Compound  Symmetry  Case  Functional  Remark  Result
ordered Si$_{0.5}$Sn$_{0.5}$  P-6m2, no. 187  -  DFT-LDA  -  cell volume per atom 26.5 Å³/atom
Zn$_{4}$Mg$_{2}$S$_{5}$Se  P3m1, no. 156  -  r2SCAN meta-GGA  -  static dielectric constant ε$_{0}$ 8.0
V$_{2}$SnSrO$_{8}$  P-3m1, no. 164  -4.5% biaxial strain in (11-20), no Poisson relaxation  r2SCAN meta-GGA  -  min. optical phonon freq. at Γ (imag. as negative) -106.5 cm-1; orientationally averaged electronic relative permittivity ε$_{r}$,∞ 3.563; mean long-wavelength refractive index 1.888
Sn$_{2}$WS$_{5}$Te  P3m1, no. 156  -  rVV10  -  D(E) averaged from about 0.2 eV below to about 0.2 eV above E$_{F}$ 0.235 states/eV per atom
K2PtP2  Cmcm  -  SCAN  doubtful  electron effective mass 0.82 m0
Sc2Cu2Zn  Immm  -  r2SCAN meta-GGA  -  ρ$_{calc}$ 5.623 g cm⁻³; avg. NN distance r$_{NN}$ 2.532 Å; a 4.126 Å; cell parameter along the b axis 5.250 Å; lattice parameter c 7.699 Å; average nearest-neighbor distance at the 10-coordinate Cu site 2.707 Å
HfBi$_{2}$CaO$_{6}$  R3, no. 146  ε$_{biax}$ = -1.2% in the (0001) plane  DFT (PBEsol)  -  strain energy 3.093 meV atom⁻¹; mean in-plane stress σ$_{∥}$ (positive = tensile) -2.831 GPa
MgRb$_{2}$SiS$_{4}$  I-42m, no. 121  -  r2SCAN meta-GGA  -  cell volume per atom 25.5 Å³/atom